Simulation summary

Q: What does N12 give for Sc3Se2S2 (C2/m, no. 12)?
A: The ΔH_f is -1.71 eV/atom.

Q: What does rev-vdW-DF2 give for Ga2Au2SSe3 (C2, no. 5) (remark: doubtful: this method may have relaxed the cell to another structure than the given one)?
A: The calculated energy gap is 0.94 eV.

Q: What does PET-OMAD-S (machine-learned potential) give for ordered Cs0.25Rb0.75I2 (Cm, no. 8)?
A: The average volume per atom is 50.6 Å3/atom.

Q: What does DFT-r2SCAN give for hexagonal gallium(III) sulfide (under biaxial strain of +2% in the (11-20) plane, other dimensions fixed)?
A: The calculated energy gap is 2.17 eV.
In the lab, unstrained Ga2S3 (α) shows a band gap of 3.42 eV (77 K, transmission and reflectivity).

Task: estimate the DFT-PBEsol result for MgTiNi2 (Fm-3m).
Answer: electronic density of states near the Fermi level (within about 0.2 eV) 0.808 states/eV per atom, mean carrier speed at the Fermi energy 3.825 10⁵ m/s, Voigt–Reuss–Hill shear modulus 53.65 GPa, VRH-averaged elastic modulus E 142.8 GPa, elastic tensor component C11 187.5 GPa and elastic tensor component C12 117.1 GPa

Q: What does DFT-r2SCAN give for CaSr2GeO (P4/mmm, no. 123)?
A: The highest zone-center phonon frequency of the computed cell is 383.7 1/cm.

Q: What does DFT (LDA) give for SnHg (Pm-3m, no. 221)?
A: The electronic density of states near the Fermi level (within about 0.2 eV) is 0.421 states/eV per atom and the mean carrier speed at the Fermi energy is 13.31 10⁵ m/s.

Q: What does optB88-vdW give for PbMg2SiSb4 (I-4, no. 82) (-0.8% biaxial strain parallel to (001))?
A: The average volume per atom is 33.7 Å3/atom.